We ran LAK on r²SCAN geometries on a Ga atom (bonded to 4 O at 1.83 to 1.89 Å) (the lower in coupling of 2 such) in low-density amorphous InGaZnO4 (5.24 g/cm³) (defect-free quenched configuration #4) (remark: such values missed their lab check; a learned potential made the glass) and found that its ⁷¹Ga NMR quadrupolar coupling parameter C_Q is -8.3 MHz.
When the aqueous equilibrium [FeCl4]⁻ + Cl⁻ + H2O ⇌ [FeCl5(H2O)]²⁻ is calculated with PBE0-D3(BJ)/SMD//B3LYP-D4 with 12 explicit outer waters (remark: the same calculation in ωB97M-V/SMD missed its lab check; the method's mean absolute error on like measurements is 2.2 log units), the log10 of the association constant at 25 °C is -6.4.